DFT results

tetragonal CsCdSb (space group P4/nmm) by DFT-PBEsol => electronic DOS in a window of about ±0.2 eV centered on the Fermi energy 0.103 states/eV per atom, shear modulus (VRH average) 10.40 GPa, Hill-averaged Young's modulus 26.44 GPa, single-crystal elastic constant C11 41.58 GPa, single-crystal elastic constant C12 9.38 GPa, single-crystal elastic constant C13 12.05 GPa
monoclinic Ge₂Bi₂SeTe₄ (space group Cm), biaxially strained by +1% in the (001) plane by WC (remark: doubtful: the gap is so narrow that the bands may be inverted) => directional harmonic mean hole mass ⟨1/mh*⟩⁻¹ 0.113 m_e
ZrTiO4 (space group C2) by DFT-PBE => effective mass of electrons 1.21 m_e
trigonal ordered SnS₁.₂₅Se₀.₇₅ (space group P3m1) by MACE-MPA-0+D3(BJ) (machine-learned potential) => single-crystal elastic constant C44 9.76 GPa, VRH Poisson's ratio 0.253
orthorhombic CoNiB₂ (space group Amm2), biaxially strained by +1.5% in the (001) plane by DFT-PBEsol => V/N 7.8 Å^3/atom
orthorhombic VTi₂Si₆ (space group Fmmm) by DFT-PBE => V/N 13.9 Å^3/atom
tetragonal SnPb₃O₄ (space group I4mm), biaxially strained by +2.4% in the (001) plane by SCAN => theoretical Eg^dir 1.816 eV
monoclinic ordered BaGeS₁.₅Se₁.₅ (space group C2/m) by SCAN => electronic DOS in a window of about ±0.2 eV centered on the Fermi energy 0.173 states/eV per atom
monoclinic PdNiSi₂ (space group P2₁) by DFT (LDA) => theoretical bandgap energy 0.00 eV
monoclinic Fe₃Pt₆Ni₂Ag (space group C2/m), +2.4% biaxial strain parallel to (010), zero out-of-plane strain by DFT-PBE => magnetic moment per atom 1.13 μ_B/atom
monoclinic ordered AlP₀.₅As₀.₅ (space group Cm) by MACE-MPA-0+D3(BJ) (machine-learned potential) => V/N 21.4 Å^3/atom
trigonal Y₃Sc₂InN₆ (space group P3m1) by PET-OMAD-S (machine-learned potential) => E_form -1.57 eV per atom